{"formula": "pristine (0001) facet of β-phase Si3N4", "case": "surface N atom (bonded to 2 Si, and to Al of the adsorbate; 0.4 Å below the adsorbate-free surface's top heavy atom; one of 3 alike) beside reacted AlCl3 (split into Al (on N) and 3 × Cl (on Si)), adsorption density 0.67 nm⁻²", "xc": "r2SCAN+rVV10", "remark": "the surface is metastable, as it has a lower form; other products may be lower", "minimum bond distance r_min(N–Si) [Å]": 1.70, "maximum bond distance r_max(N–Si) [Å]": 1.73, "d(N–Al_ads) [Å]": 1.91}